First-principles data

Within r²SCAN, CaMgTl<sub>2</sub>BrCl<sub>5</sub> [P1, No. 1] (pressurized to 3 GPa) (remark: without LO-TO splitting) is found to have a highest zone-center phonon frequency of 330 cm⁻¹.

Hf<sub>4</sub>PdHg [P4/mmm, No. 123] was studied in SevenNet-l3i5 (machine-learned potential) (remark: without LO-TO splitting), where its highest zone-center phonon frequency equals 152 cm⁻¹.

In<sub>2</sub>ZrF<sub>6</sub> [P-3m1, No. 164] ((0001) plane strained biaxially by -2.4%) was studied in rVV10 (remark: without LO-TO splitting), where its highest zone-center phonon frequency equals 549 cm⁻¹.

Within r²SCAN, Mg<sub>3</sub>CdO<sub>4</sub> [Pmmm, No. 47] ([100] axis strained uniaxially by -0.75%) (remark: without LO-TO splitting) is found to have a highest zone-center phonon frequency of 595 cm⁻¹.

B<sub>4</sub>PAs<sub>2</sub>Sb [Pmm2, No. 25] was studied in r²SCAN (remark: without LO-TO splitting), where its highest zone-center phonon frequency equals 732 cm⁻¹.

CaVPt<sub>2</sub>Sn [I-4m2, No. 119] was studied in PET-OMat-S (machine-learned potential) (remark: without LO-TO splitting), where its highest zone-center phonon frequency equals 205 cm⁻¹.

Within r²SCAN, WMoIrCo [Pmmm, No. 47] (biaxially strained by +2.4% in the (001) plane, cell otherwise fixed) (remark: without LO-TO splitting) is found to have a highest zone-center phonon frequency of 198 cm⁻¹.

Ti<sub>3</sub>GeO<sub>8</sub> [Pmmm, No. 47] was studied in r²SCAN (remark: without LO-TO splitting), where its highest zone-center phonon frequency equals 829 cm⁻¹.

Within PBEsol+D3(BJ), CaS3 [Aea2] (remark: without LO-TO splitting) is found to have a highest zone-center phonon frequency of 476 cm⁻¹.

Within MACE-MPA-0 (machine-learned potential), In<sub>3</sub>GaN<sub>4</sub> [P-43m, No. 215] (remark: without LO-TO splitting) is found to have a highest zone-center phonon frequency of 585 cm⁻¹.

Within r²SCAN, MgAg<sub>2</sub>Te<sub>2</sub> [P-3m1, No. 164] (remark: without LO-TO splitting) is found to have a highest zone-center phonon frequency of 196 cm⁻¹.

CdSbP [I212121] was studied in PET-OMAD-S (machine-learned potential) (remark: without LO-TO splitting), where its highest zone-center phonon frequency equals 329 cm⁻¹.

Within r²SCAN, In<sub>4</sub>GaSb<sub>5</sub> [I-4, No. 82] (remark: without LO-TO splitting) is found to have a highest zone-center phonon frequency of 200 cm⁻¹.

AgH [P6<sub>3</sub>/mmc, No. 194] was studied in r²SCAN (remark: without LO-TO splitting), where its highest zone-center phonon frequency equals 1005 cm⁻¹.

Within EAM (force field), Zr<sub>2</sub>Co<sub>2</sub>Ag [Immm, No. 71] ((001) plane strained biaxially by +0.75%) (remark: doubtful: it relaxed to a cell whose proportions differ from the given one's by over 8%; without LO-TO splitting) is found to have a highest zone-center phonon frequency of 298 cm⁻¹.

Zr<sub>2</sub>V<sub>3</sub>Al [R-3m, No. 166] was studied in SevenNet-0 (machine-learned potential) (remark: without LO-TO splitting), where its highest zone-center phonon frequency equals 297 cm⁻¹.

Mg<sub>4</sub>Te<sub>3</sub>O [P-43m, No. 215] was studied in r²SCAN (remark: without LO-TO splitting), where its highest zone-center phonon frequency equals 387 cm⁻¹.

Within r2SCAN+D3(BJ), Cs<sub>2</sub>KAc<sub>3</sub>Te<sub>6</sub> [C2/m, No. 12] (remark: without LO-TO splitting) is found to have a highest zone-center phonon frequency of 122 cm⁻¹.

Within r²SCAN, Ga<sub>5</sub>P<sub>3</sub>Sb<sub>2</sub> [I-4m2, No. 119] (remark: without LO-TO splitting) is found to have a highest zone-center phonon frequency of 356 cm⁻¹.

Within r²SCAN, Ta5W [P-3m1] (at 16 GPa) (remark: without LO-TO splitting) is found to have a highest zone-center phonon frequency of 199 cm⁻¹.

Mg<sub>3</sub>BN<sub>3</sub> [P4/mmm, No. 123] (+3.6% shear, axes [110] and [001]) was studied in r²SCAN (remark: without LO-TO splitting), where its highest zone-center phonon frequency equals 1776 cm⁻¹.

Within GGA-PBEsol, BeZn<sub>4</sub>S<sub>3</sub>Se<sub>2</sub> [R3m, No. 160] (remark: without LO-TO splitting) is found to have a highest zone-center phonon frequency of 590 cm⁻¹.

Within MACE-MPA-0 (machine-learned potential), L12 TiCo<sub>3</sub> ((001) plane strained biaxially by +0.75%) (remark: without LO-TO splitting) is found to have a highest zone-center phonon frequency of 281 cm⁻¹.

Ti2PtNiAl2 [P-6m2] was studied in GGA-PBEsol (remark: without LO-TO splitting), where its highest zone-center phonon frequency equals 362 cm⁻¹.